ωB97X-D3(BJ) gives gaseous Ti(NMe2)3(SMe)⁺ (doublet, cation of: tris(dimethylamido)(methanethiolato)titanium) a maximum Hirshfeld spin population on a single dimethylamido ligand of 0.90 and a Hirshfeld spin population on the methanethiolato ligand of 0.03.